Crystal  Symmetry  Method  Result
monoclinic Bi2(SeO3)2(SeO4)  C2/c  r²SCAN shifted to the HSE06 gap  long-wavelength refractive index 2.00; electronic contribution to the dielectric constant 3.99; refractive index n (λ = 589 nm) 2.04; long-wavelength birefringence 0.123; optical anisotropy Δn (589 nm) 0.132; V-number 30
YZrIrO6  P-31c  r²SCAN shifted to the HSE06 gap  long-wavelength refractive index 2.57; electronic contribution to the dielectric constant 6.63; refractive index n (λ = 589 nm) 1.95; long-wavelength birefringence 0.534; optical anisotropy Δn (589 nm) 1.836; optical absorption edge at 1 μm⁻¹ (direct transitions only) 1.59 eV
monoclinic MnV2O4  P21/c  r²SCAN+U shifted to the HSE06 gap  long-wavelength refractive index 2.25; electronic contribution to the dielectric constant 5.07; refractive index n (λ = 589 nm) 2.36; long-wavelength birefringence 0.130; optical anisotropy Δn (589 nm) 0.176; optical absorption edge at 1 μm⁻¹ (direct transitions only) 2.71 eV
orthorhombic Hg2CdS3  Cmc21  r²SCAN+rVV10 shifted to the HSE06 gap  long-wavelength refractive index 2.66; electronic contribution to the dielectric constant 7.07; refractive index n (λ = 589 nm) 2.68; long-wavelength birefringence 0.008; optical anisotropy Δn (589 nm) 0.037; optical absorption edge at 1 μm⁻¹ (direct transitions only) 1.06 eV
tetragonal Ba2LaCr2TaO8  P4/mmm  r²SCAN+U shifted to the HSE06 gap  long-wavelength refractive index 2.23; electronic contribution to the dielectric constant 4.98; refractive index n (λ = 589 nm) 2.34; long-wavelength birefringence 0.141; optical anisotropy Δn (589 nm) 0.225; optical absorption edge at 1 μm⁻¹ (direct transitions only) 3.09 eV
C8H12O8Si  P-421c  r²SCAN+rVV10 shifted to the HSE06 gap  long-wavelength refractive index 1.54; electronic contribution to the dielectric constant 2.37; refractive index n (λ = 589 nm) 1.55; long-wavelength birefringence 0.097; optical anisotropy Δn (589 nm) 0.102; V-number 67
CsK2InO3  C2/m  r²SCAN shifted to the HSE06 gap  long-wavelength refractive index 1.74; electronic contribution to the dielectric constant 3.04; refractive index n (λ = 589 nm) 1.79; long-wavelength birefringence 0.051; optical anisotropy Δn (589 nm) 0.059; V-number 22
monoclinic K2PbSc2O6  C2/m  r²SCAN shifted to the HSE06 gap  long-wavelength refractive index 1.91; electronic contribution to the dielectric constant 3.64; refractive index n (λ = 589 nm) 1.96; long-wavelength birefringence 0.167; optical anisotropy Δn (589 nm) 0.192; V-number 21
monoclinic CuAl5Te8  C2  r²SCAN+rVV10 shifted to the HSE06 gap  long-wavelength refractive index 2.76; electronic contribution to the dielectric constant 7.63; refractive index n (λ = 589 nm) 3.09; long-wavelength birefringence 0.012; optical anisotropy Δn (589 nm) 0.052; optical absorption edge at 1 μm⁻¹ (direct transitions only) 2.22 eV
NiHfF6  Fm-3m  r²SCAN+U shifted to the HSE06 gap  long-wavelength refractive index 1.45; electronic contribution to the dielectric constant 2.10; refractive index n (λ = 589 nm) 1.46; V-number 74; optical absorption edge at 1 μm⁻¹ (direct transitions only) 7.26 eV; theoretical optical absorption onset relative to Eg 0.59 eV
tetragonal FeTiWO6  P42nm  r²SCAN+U shifted to the HSE06 gap  long-wavelength refractive index 2.53; electronic contribution to the dielectric constant 6.40; refractive index n (λ = 589 nm) 2.79; long-wavelength birefringence 0.089; optical anisotropy Δn (589 nm) 0.124; optical absorption edge at 1 μm⁻¹ (direct transitions only) 1.85 eV
orthorhombic BaMn2O4(O2)2  Fddd  r²SCAN shifted to the HSE06 gap  long-wavelength refractive index 2.20; electronic contribution to the dielectric constant 4.86; refractive index n (λ = 589 nm) 2.50; long-wavelength birefringence 0.506; optical anisotropy Δn (589 nm) 0.784; optical absorption edge at 1 μm⁻¹ (direct transitions only) 2.32 eV
monoclinic TaMo2O8  Cm  r²SCAN+U shifted to the HSE06 gap  long-wavelength refractive index 2.14; electronic contribution to the dielectric constant 4.58; refractive index n (λ = 589 nm) 2.41; long-wavelength birefringence 0.051; optical anisotropy Δn (589 nm) 0.166; optical absorption edge at 1 μm⁻¹ (direct transitions only) 2.11 eV
trigonal HgAs2  P-3m1  r²SCAN+rVV10 shifted to the HSE06 gap  long-wavelength refractive index 3.61; electronic contribution to the dielectric constant 13.0; refractive index n (λ = 589 nm) 5.17; long-wavelength birefringence 0.206; optical anisotropy Δn (589 nm) 1.214; optical absorption edge at 1 μm⁻¹ (direct transitions only) 1.61 eV
tetragonal Ba3CoO5  I4/mcm  r²SCAN+U shifted to the HSE06 gap  long-wavelength refractive index 2.08; electronic contribution to the dielectric constant 4.33; refractive index n (λ = 589 nm) 2.28; long-wavelength birefringence 0.046; optical anisotropy Δn (589 nm) 0.107; optical absorption edge at 1 μm⁻¹ (direct transitions only) 2.16 eV
tetragonal C5H12N8O8  I-4  r²SCAN+rVV10 shifted to the HSE06 gap  long-wavelength refractive index 1.73; electronic contribution to the dielectric constant 2.98; refractive index n (λ = 589 nm) 1.76; long-wavelength birefringence 0.277; optical anisotropy Δn (589 nm) 0.304; V-number 32
rhombohedral Ca4Ce3PuN8  R-3m  r²SCAN shifted to the HSE06 gap  long-wavelength refractive index 2.77; electronic contribution to the dielectric constant 7.70; refractive index n (λ = 589 nm) 3.23; long-wavelength birefringence 0.356; optical anisotropy Δn (589 nm) 0.582; optical absorption edge at 1 μm⁻¹ (direct transitions only) 1.84 eV
orthorhombic La2ZrS5  Pnma  r²SCAN shifted to the HSE06 gap  long-wavelength refractive index 2.80; electronic contribution to the dielectric constant 7.85; refractive index n (λ = 589 nm) 3.09; long-wavelength birefringence 0.106; optical anisotropy Δn (589 nm) 0.192; optical absorption edge at 1 μm⁻¹ (direct transitions only) 2.37 eV
triclinic C2H8ONI  P-1  r²SCAN+rVV10 shifted to the HSE06 gap  long-wavelength refractive index 1.73; electronic contribution to the dielectric constant 2.99; refractive index n (λ = 589 nm) 1.76; long-wavelength birefringence 0.052; optical anisotropy Δn (589 nm) 0.057; V-number 34
K3HoBi2Se6  C2/m  r²SCAN+rVV10 shifted to the HSE06 gap  long-wavelength refractive index 2.72; electronic contribution to the dielectric constant 7.38; refractive index n (λ = 589 nm) 3.05; long-wavelength birefringence 0.266; optical anisotropy Δn (589 nm) 0.418; optical absorption edge at 1 μm⁻¹ (direct transitions only) 2.94 eV
triclinic CoTi3V2(PO4)6  P1  r²SCAN+U shifted to the HSE06 gap  long-wavelength refractive index 1.91; electronic contribution to the dielectric constant 3.63; refractive index n (λ = 589 nm) 1.75; long-wavelength birefringence 0.163; optical anisotropy Δn (589 nm) 0.521; optical absorption edge at 1 μm⁻¹ (direct transitions only) 1.87 eV
hexagonal BaSrCo2O6  P-6m2  r²SCAN+U shifted to the HSE06 gap  long-wavelength refractive index 2.34; electronic contribution to the dielectric constant 5.49; refractive index n (λ = 589 nm) 2.52; long-wavelength birefringence 0.301; optical anisotropy Δn (589 nm) 0.393; optical absorption edge at 1 μm⁻¹ (direct transitions only) 2.86 eV
rhombohedral SrPb2P2  R-3m  r²SCAN+rVV10 shifted to the HSE06 gap  long-wavelength refractive index 3.65; electronic contribution to the dielectric constant 13.3; refractive index n (λ = 589 nm) 4.14; long-wavelength birefringence 0.119; optical anisotropy Δn (589 nm) 0.802; optical absorption edge at 1 μm⁻¹ (direct transitions only) 0.89 eV
orthorhombic Na2CuF5  Imm2  r²SCAN shifted to the HSE06 gap  long-wavelength refractive index 1.50; electronic contribution to the dielectric constant 2.26; refractive index n (λ = 589 nm) 1.55; long-wavelength birefringence 0.137; optical anisotropy Δn (589 nm) 0.184; V-number 15
triclinic PbCrSn2Cl8  P-1  r²SCAN+U+rVV10 shifted to the HSE06 gap  long-wavelength refractive index 1.99; electronic contribution to the dielectric constant 3.97; refractive index n (λ = 589 nm) 2.05; long-wavelength birefringence 0.086; optical anisotropy Δn (589 nm) 0.090; V-number 22
Bi2Hg3S2Cl8  C2/m  r²SCAN shifted to the HSE06 gap+SOC  long-wavelength refractive index 2.24; electronic contribution to the dielectric constant 5.04; refractive index n (λ = 589 nm) 2.36; long-wavelength birefringence 0.087; optical anisotropy Δn (589 nm) 0.096; V-number 14
triclinic Rb3CuO3  P-1  r²SCAN shifted to the HSE06 gap  long-wavelength refractive index 1.94; electronic contribution to the dielectric constant 3.76; refractive index n (λ = 589 nm) 2.10; long-wavelength birefringence 0.434; optical anisotropy Δn (589 nm) 0.711; optical absorption edge at 1 μm⁻¹ (direct transitions only) 2.67 eV
monoclinic Ba6AuP3  P21/m  r²SCAN shifted to the HSE06 gap+SOC  long-wavelength refractive index 4.71; electronic contribution to the dielectric constant 22.2; refractive index n (λ = 589 nm) 3.04; long-wavelength birefringence 1.845; optical anisotropy Δn (589 nm) 0.591; optical absorption edge at 1 μm⁻¹ (direct transitions only) 0.34 eV
tetragonal LiPN2  P43212  r²SCAN shifted to the HSE06 gap  long-wavelength refractive index 1.96; electronic contribution to the dielectric constant 3.82; refractive index n (λ = 589 nm) 1.98; long-wavelength birefringence 0.006; optical anisotropy Δn (589 nm) 0.008; V-number 50
tetragonal Rb4Mn3F10  I4/mmm  r²SCAN+U shifted to the HSE06 gap  long-wavelength refractive index 1.49; electronic contribution to the dielectric constant 2.22; refractive index n (λ = 589 nm) 1.50; long-wavelength birefringence 0.001; optical anisotropy Δn (589 nm) 0.001; V-number 79
rhombohedral CsBiIn2Cl6  R3  r²SCAN+rVV10 shifted to the HSE06 gap  long-wavelength refractive index 1.98; electronic contribution to the dielectric constant 3.92; refractive index n (λ = 589 nm) 2.06; long-wavelength birefringence 0.009; optical anisotropy Δn (589 nm) 0.009; V-number 16
triclinic C13H11NO3S  P-1  r²SCAN+rVV10 shifted to the HSE06 gap  long-wavelength refractive index 1.89; electronic contribution to the dielectric constant 3.56; refractive index n (λ = 589 nm) 1.99; long-wavelength birefringence 0.415; optical anisotropy Δn (589 nm) 0.544; V-number 7.9